DFT results

PBEsol predicts that tetragonal Pt8Sn (space group #139) has a heat of formation of -0.17 eV/atom.
r2SCAN predicts that monoclinic MgSiSb2 (space group #8) has a volume of 30.3 Å³/atom.
r2SCAN gives cubic Ca3MgTe4 (space group #215) a Γ-point frequency of the computational cell's topmost phonon branch of 230.4 cm⁻¹ and an alloy formation enthalpy from the F-43m parent compounds MgTe and CaTe of 19.79 meV/atom.
HSE06 predicts that orthorhombic VNbO4 (space group #35) has a volume of 11.1 Å³/atom.
r2SCAN predicts that tetragonal Fe7Ga (space group #139) (+1.5% biaxial strain in the (110) plane) has an average DOS within approximately ±0.2 eV of the Fermi level of 0.514 states/eV per atom, a DOS spin polarization near EF of -37.86 %, a largest on-site spin moment of 2.734 μB, a strain energy of 1.640 meV/atom and a mean in-plane normal stress in the tension-positive convention of 1.831 GPa.
MS-B86bl predicts that hexagonal YAl2 (space group #191) (+2% biaxial strain in the (0001) plane) has an average DOS within approximately ±0.2 eV of the Fermi level of 0.409 states/eV per atom, a mean Fermi velocity ⟨vF⟩ of 5.782 10⁵ m/s and a mean in-plane normal stress in the tension-positive convention of 2.617 GPa.
HSE06 gives tetragonal Ag2Al (space group #139) a heat of formation of -0.07 eV/atom.
PET-OMat-S (machine-learned potential) predicts that tetragonal Ti3Ni2Ga (space group #123) has an elastic stiffness constant C44 of 62.41 GPa, a Voigt-Reuss-Hill Poisson ratio ν_VRH of 0.359, a longitudinal sound speed in the polycrystalline material of 5.353 km/s, an isotropic aggregate VS of 2.513 km/s and a Debye temperature ΘD from the average sound velocity of 346.6 K.
optB88-vdW predicts that rhombohedral LiCuHfBr6 (space group #146) has a volume of 27.1 Å³/atom.
HSE06 gives orthorhombic PbSi3CGe3 (space group #38) (+1.5% biaxial strain in the (010) plane) a computed band gap of 0.00 eV.
PBEsol gives NiZn2Al6 (space group P-62m) a volume of 15.0 Å³/atom.
WC predicts that rhombohedral LaAgIn2 (space group #160) has a volume of 24.3 Å³/atom.
optB88-vdW gives hexagonal HfCuAl (space group #187) an average DOS within approximately ±0.2 eV of the Fermi level of 0.581 states/eV per atom.
r2SCAN gives rhombohedral Hf2InN (space group #166) a unit cell dimension a of 3.225 Å, a unit cell dimension c of 22.33 Å, a mass density of 12.03 g cm⁻³ and a mean nearest-neighbour distance of 2.456 Å.
SevenNet-0 (machine-learned potential) predicts that orthorhombic Ba2SrO3 (space group #71) (+3% uniaxial strain along [010], other dimensions held) has a strain energy of 5.760 meV/atom and a σ_uniaxial (tensile > 0) of 2.829 GPa.
LDA predicts that HfTiSe4 (space group C2/m) has an average DOS within approximately ±0.2 eV of the Fermi level of 0.225 states/eV per atom.